Simulation summary

When a neutral Zr-on-Pd antisite (next to 8 Pd and 4 Sc) in ScZrPd6 [P4/mmm] (32-atom cell, from the pure elements) is calculated with PBEsol (remark: doubtful), the formation energy is 1.60 eV.